When W_Al at the Σ3 (111)[1-10] STGB in CsCl-type RhAl (solute at the Al site with the most free volume, 1 atom per 0.61 nm²) is calculated with r²SCAN (remark: not checked against measurements), the impurity segregation energy with respect to a substitutional lattice site in bulk RhAl (negative if bound) is -0.53 eV.